Calculated properties

Si(100)-(2×1), with one H on each dimer atom, band of the Si-H stretch of SiH bonded to three Si (5 modes per cell) at the reacting site before the step Si-H* + Hf(MeCp)2Me(OMe) → Si-Hf(MeCp)2(OMe)* + CH4, 1.2 nm² cell by rev-vdW-DF2 → mean length of the stretching bonds 1.505 Å
added boron atom in amorphous WSi₂, mean over configurations, highest saddle point along the easiest infinite (percolating) pathway by DFT (r2SCAN) (remark: a learned potential made the glass) → distance from B to the nearest host atom 2.00 Å, coordination number of B 4.7
hydroxylated α-cristobalite SiO₂(101) (single silanols, 4.9 OH/nm²), Mn atom (in C5H5Mn; bonded to 5 C, and to 2 O of the surface) of the adsorbed product of the step O-H* + MnCp2 → O-Mn(C5H5)* + CpH, at a coverage of 0.61/nm² by HSE06 ΔSCF on r²SCAN+rVV10 geometries (remark: not checked against measurements; the product may have lower forms; less sure, as electrons probably drifted into a level that the hole pulls down; about the mean of a spin-split line; less sure for a transition metal in a compound) → core-level Mn 2p3/2 binding-energy shift (relative to Mn bonded to 8 C in gaseous Mn(MeCp)(CO)3) 0.52 eV
orthorhombic Sb₂Se₃, palladium interstitial, optimal growth conditions for doping, Pd at -0.7 eV on a chemical-potential scale where the pure element is 0 by r²SCAN+rVV10 with HSE06 band edges (remark: a lower state may be missing; not checked against measurements) → formation energy with Fermi level at valence band top (charge -2) 3.02 eV, formation energy with Fermi level in mid gap 1.11 eV
amorphous In-Ga-Zn oxide (In:Ga:Zn = 1:3:6), In atom (bonded to 5 O; 3.19 Å from the defect) at interstitial H (charge -1; as a hydroxyl; nearest metals Zn at 2.6 Å, Zn at 2.7 Å, Zn at 2.9 Å, Ga at 3.0 Å and In at 3.2 Å) by LAK on r²SCAN geometries (remark: such values missed their lab check, which had only other elements; a learned potential made the glass; it may ionize in a larger cell; metals trap two of the electrons, and in HSE06 such forms are almost never as stable as charge +1; the sign means little, as η is near 1) → quadrupole coupling C_Q of ¹¹⁵In 121 MHz
initially bare anatase TiO₂(001) carrying 7.0 substitutional S per nm² on O sites, 1.28 nm² supercell by r²SCAN+rVV10 (remark: the starting surface has a lower form) → mean Bader charge (added S bonded to 2 Ti) -0.87 e, mean S-Ti bond length (added S bonded to 2 Ti) 2.289 Å
SnF₄(001) surface, reaction Sn* + 4 F* + 3 SiH4(g) → Sn vacancy + SnH3F(g) + 3 SiH3F(g) at a top Sn atom (originally bonded to 6 F), 1.65 nm² supercell by rev-vdW-DF2//r²SCAN+rVV10 (remark: r2SCAN+rVV10 missed its lab check on which materials etch) → overall reaction energy per atom removed 0.92 eV
Ti (P63/mmc), free-standing 0.79 nm diameter [0001] nanowire, 13 atoms per repeat by PBEsol on rescaled r²SCAN geometries (remark: not checked against measurements; partly reconstructed from the ideal cut) → excess energy over the bulk crystal (0 K) 1.255 eV/atom, excess energy per nominal surface area (0 K) 2.34 J/m²
Zr_i in amorphous Cu₅₀Zr₅₀, seeded in the largest open-volume sites and relaxed, site-averaged by PBEsol on r²SCAN geometries (remark: not checked against measurements; a learned potential made the glass) → solution energy (against bulk Zr) 0.64 eV, solution energy at the easiest hop's saddle (against bulk Zr) 1.87 eV
GaN(0001) with an overlayer of HfO₂, Ga dangling bond (backed by three N) (charge 0; spin moment 1 μB; 0.7 Å into the GaN from the interface at the Ga face (0001) of GaN; nearest its centre are Ga at 0.0 Å, N at 2.0 Å and N at 2.0 Å) in a stack by PBEsol on HSE06 geometries (remark: atoms' shifts narrowly missed their lab check; one small model of the interface) → initial-state Ga 2p binding-energy shift caused by the defect (one atom 0.0 Å from the defect's centre) 0.11 eV, initial-state N 1s binding-energy shift caused by the defect (mean over 3 atoms 2.0 Å from the defect's centre) 0.03 eV, initial-state Ga 2p binding-energy shift caused by the defect (mean over 2 atoms 3.1 Å from the defect's centre) 0.01 eV, initial-state Ga 2p binding-energy shift caused by the defect (mean over 4 atoms 3.2 Å from the defect's centre) 0.00 eV, initial-state Ga 2p binding-energy shift caused by the defect (mean over 3 atoms 3.3 Å from the defect's centre) 0.02 eV, initial-state N 1s binding-energy shift caused by the defect (one atom 3.4 Å from the defect's centre) 0.01 eV
m-ZrO₂, pair made of gallium replacing zirconium and gallium replacing zirconium, charge -1, spin 1/2, about C1 symmetry, nucleus: Zr with 7 O at 2.03 to 2.29 Å, 2.2 Å from the atom with the most spin by hybrid DFT (HSE06) (remark: this charge is never the stable one; the isotropic part lacks core polarization) → axial ⁹¹Zr hyperfine coupling b (A∥ = a + 2b) -1.29 MHz
wurtzite Al₀.₆₇Sc₀.₃₃N(0001) thin-film capacitor with its top and bottom W(110) electrodes shorted together, 8 cation planes thick, ordered alloy with zigzag chains of the rarer cation, bcc W strained to fit the film, abrupt single-domain model, with 1/3 N removed for each outermost cation at its top interface, polarized toward the top interface by r²SCAN+rVV10 (remark: not checked against measurements) → out-of-plane zero-field polarization of the structure in the film's middle (counted from the layered hexagonal structure) 107.8 μC/cm², electric displacement field in the film's middle 108.3 μC/cm², out-of-plane strain in the film's middle (relative to the bulk at the same in-plane lattice) 0.2 %, mean out-of-plane polar cation-anion offset in the bulk 0.50 Å